DFT results

- elementary step COH* + * → CO* + H* on Ru(10-11): RPBE//rev-vdW-DF2 (remark: not checked against measurements) reaction energy at infinite separation of the adsorbed species -0.60 eV
- amorphous SiO2 with 4.1×10¹⁴ OH/cm², reaction O-H* + AlMe2(OiPr) → O-AlMe(OiPr)* + CH4 (AlMe2(OiPr) = isopropoxodimethylaluminium) at a full inhibitor layer of (dimethylamino)trimethylsilane (bound by SiMe3(NMe2) + H* → SiC3H9* + C2H7N; 2.8 per nm²), less one molecule per cell,, 1.45 nm² surface unit cell: ωB97M-V//r²SCAN+rVV10 (remark: not checked against measurements; one patch of a glass that a learned potential made; the separated products may be too high; the slab has a lower form) ΔE_r for non-interacting reactants going to non-interacting products -2.05 eV
- elementary step CCHCHCHCHCC* + * → CCHCHCCHCC* + H* on Mo(110): r²SCAN+rVV10//rev-vdW-DF2 (remark: not checked against measurements) reaction energy at infinite separation of the adsorbed species -0.36 eV
- hydroxylated hexagonal La2O3(0001), with 10.0 OH per nm², reaction aniline → NHPh* + H* (by N-H scission), 1.20 nm² cell: r²SCAN+rVV10 (remark: not checked against measurements; the product is barely a minimum; the slab has a lower form; the surface has many forms, and lower ones may exist) energy change of reaction from isolated reactants to adsorbed products -0.76 eV
- the reaction SiN(CH3)2* → N(CH3)2* + Si* on Si/Ti-terminated C54-TiSi2(131) (axes a < b < c): RPBE//rev-vdW-DF2 (remark: not checked against measurements) reaction energy at infinite separation of the adsorbed species -0.07 eV
- SiH3CH3(ads) → SiH2CH3(ads) + H(ads) on Ni-terminated δ-Ni2Si(100) (axes b < a < c): optB88-vdW//rev-vdW-DF2 (remark: not checked against measurements) reaction energy at infinite separation of the adsorbed species -0.32 eV
- splitting of chemisorbed SiHI2 into adsorbed SiHI and an iodine adatom on Si-terminated WSi2(112) with the tetragonal structure: RPBE//rev-vdW-DF2 (remark: not checked against measurements) reaction energy at infinite separation of the adsorbed species -0.49 eV
- the reaction CCHCHCCHC* → CHCCHCHC* + C* on Rh(111) precovered with 4.0 CO per nm², 1.01 nm² cell: RPBE//rev-vdW-DF2 (remark: not checked against measurements) reaction energy at infinite separation of the adsorbed species 0.08 eV
- amorphous Si3N4, surface groups: 4.3 NH2/nm² + 4.3 NH/nm², reaction W(CO)6 → WC6O6* (in which the surface's Si-N bond parts), 1.16 nm² surface unit cell: HSE06-D3(BJ)//r²SCAN+rVV10 (remark: not checked against measurements; its edge-sharing tetrahedra may be unusually reactive; one patch of a glass that a learned potential made; the slab has a lower form) energy change of reaction from isolated reactants to adsorbed products -1.21 eV
- amorphous HfO2 with 6.7 OH per nm², reaction [C2F3O2]* + Hf(NMe2)4 → NMe2* + [C2F3O2]Hf(NMe2)3* (Hf(NMe2)4 = tetrakis(dimethylamido)hafnium) at a full inhibitor layer of CF3COOH (bound by CF3COOH + OH* → C2O2F3* + H2O; 4.2 per nm²), less one molecule per cell,, 1.19 nm² cell: rev-vdW-DF2//r²SCAN+rVV10 (remark: not checked against measurements; in the adsorbed product the ligand only bridges to the surface; one patch of a glass that a learned potential made) energy change of reaction from isolated reactants to adsorbed products -0.35 eV
- Al(CH3CH(CH2)CH3)I* → AlI* + CH3CH(CH2)CH3* on the Al/Sc-terminated Al3Sc(111) surface: RPBE//rev-vdW-DF2 (remark: this method puts whole depositions too far uphill) reaction energy at infinite separation of the adsorbed species 0.42 eV
- the reaction CCCHO* → CHCC* + O* on Cu(111): rev-vdW-DF2 (remark: not checked against measurements) reaction energy at infinite separation of the adsorbed species 0.74 eV